Formula & Space group & System & Theory & Result \\
\hline
Y2Cu2BeSi3 & Amm2 & - & r2SCAN & modulus of rigidity 85 GPa; Young's modulus E 203 GPa \\
CaPbTe2 & P4/mmm & - & r²SCAN+rVV10 & computed band gap 1.28 eV \\
H4 Li2 Sr1 & Cmmm, No. 65 & - & r2SCAN & formation energy per atom -0.45 eV/atom \\
Ca1 Mn3 Te4 & Fdd2, No. 43 & - & r²SCAN+rVV10 & total magnetic moment per atom 0.00 μB/atom \\
Ba2 Mo1 O6 W1 & I4/mmm, No. 139 & - & r²SCAN+U & V/N 13.8 Å³/atom \\
B2 F2 O3 Pb1 & C2/m, No. 12 & - & r²SCAN+rVV10 & density 6.08 g cm⁻³; atomisation energy per atom 5.81 eV/atom \\
Br2 Cs1 Rb1 & P4/mmm, No. 123 & - & HSE06 & computed E$_{g}$^dir 5.66 eV \\
Mn1 Pt1 Zn2 & Fm-3m, No. 225 & - & PBE & density 11.06 g cm⁻³; decomposition energy (negative if stable) 51 meV atom⁻¹; atomisation energy per atom 3.21 eV/atom; electronic density of states at the Fermi level N(E$_{F}$) 0.34 per eV per atom \\
Cs2 Ni1 O3 & C2/c, No. 15 & - & r²SCAN+U & maximum atomic magnetic moment μ$_{max}$ 1.21 μ_B; net magnetization 0.20 T \\
C20 F5 O2 Sb3 & P1, No. 1 & - & r2SCAN & density 2.90 g cm⁻³; decomposition energy (negative if stable) 27 meV atom⁻¹; atomisation energy per atom 6.36 eV/atom \\
As4 S3 Se1 Te1 & P2$_{1}$, No. 4 & - & r²SCAN+D4 & computed E$_{g}$^dir 1.70 eV \\
V2Sb & I4/mmm & - & r2SCAN & density 6.79 g cm⁻³; decomposition energy (negative if stable) 0 meV atom⁻¹; atomisation energy per atom 4.24 eV/atom; electronic density of states at the Fermi level N(E$_{F}$) 0.38 per eV per atom \\
KNaS & P-62m & - & r2SCAN & density 2.08 g cm⁻³; decomposition energy (negative if stable) 37 meV atom⁻¹; atomisation energy per atom 2.89 eV/atom \\
Al1 Cr1 O3 & R32, No. 155 & element: Cr & PBEsol+U+V (U and V by linear response) & PBEsol+U+V band gap 4.63 eV \\
LiCd2AlS4 & P-3m1 & - & HSEsol & V/N 19.6 Å³/atom \\
F3 Si1 & C2/m, No. 12 & - & HSE06 & computed E$_{g}$^dir 8.17 eV \\